First-principles data

Calculations on NiPtHfO6 (space group P42nm) with r²SCAN+U shifted to the HSE06 gap yield a refractive index at long wavelengths of 4.75, an electronic permittivity of 22.6, a refractive index at 589 nm of 1.49, a birefringence at long wavelengths of 0.537, a birefringence at 589 nm of 0.255 and an onset of direct absorption at 1 per μm of 0.71 eV. Calculations on CuBiKBr6 (space group C2, No. 5) with r²SCAN+rVV10 shifted to the HSE06 gap yield a refractive index at long wavelengths of 2.03, an electronic permittivity of 4.11, a refractive index at 589 nm of 2.16, a birefringence at long wavelengths of 0.147, a birefringence at 589 nm of 0.515 and an onset of direct absorption at 1 per μm of 2.01 eV.